First-principles data

compound; system; functional; remark; permeation energy barrier ΔE_perm (top of the easiest pathway through the glass, with the free gas as zero) [eV]; diffusion activation energy ED (maximum along the most favourable pathway through the glass, measured from the most stable site) [eV]; zero-point contribution to the permeation barrier [eV]
amorphous SiO2 (densified); one HCl molecule, at the migration bottleneck of one glass model, inside a ring with 8 Si and 8 O members, centred 1.77 Å from the nearest atom before gas insertion, tightest contact 1.71 Å from guest H to host O; r²SCAN+rVV10; "not checked against measurements; the glass is a bond-switching model; for the intact gas, which may also react with the glass"; 1.98; 2.25; 0.08